Crystal, Symmetry, System, Method, Remark, Result
tetragonal zircon bismuth vanadate, -, "Hf dopant on a Bi site, 1 out of 6", DFT-r2SCAN, -, net spin magnetization integrated over the cell 1 μB; largest local spin magnetic moment μ_spin 0.317 μB
In2Ga4N5As, No. 143, "neutral Ga vacancy (4-fold site), supercell size: 36 atoms, reference: pure elements", DFT-PBEsol, -, formation energy E_f 7.40 eV
ScCoP, No. 62, "neutral Co vacancy, supercell size: 24 atoms, reference: pure elements", DFT-HSE06, doubtful: it includes the strain energy of another functional's geometry, formation energy E_f -2.04 eV
CeNiZn, No. 189, "neutral Ni-on-Ce antisite, supercell size: 27 atoms, reference: pure elements", DFT-r2SCAN, -, formation energy E_f 2.28 eV
TaVGe, No. 129, -, PET-OMat-S (machine-learned potential), -, bulk elastic modulus 186 GPa
CaC12, P6/mmm, "sheet, 3 layers", HSE12s, -, DOS within ~0.2 eV of EF 0.165 states/eV per atom
InGa5Al2P8, No. 6, "neutral P self-interstitial, supercell size: 32 atoms, reference: pure elements", DFT-PBEsol, -, formation energy E_f 3.24 eV
BaCaPd10, No. 47, "neutral Pd vacancy (site 4 of 5), 24-site supercell", DFT-r2SCAN, -, DOS within ~0.4 eV of EF 0.845 states/eV per atom
Zr5RhZn4, P4/mmm, -, PET-OMat-S (machine-learned potential), -, heat of formation -0.38 eV/atom
TaMo5, No. 164, -, HSEsol+SOC, -, DOS within ~0.2 eV of EF 0.416 states/eV per atom
Hf2TiSe6, P-31m, "sheet, 2 layers", HSE06+D3, -, calculated bandgap 0.79 eV
Mg3In, No. 194, "neutral Mg-on-In antisite, 24-site supercell", DFT (LDA), -, DOS within ~0.4 eV of EF 0.401 states/eV per atom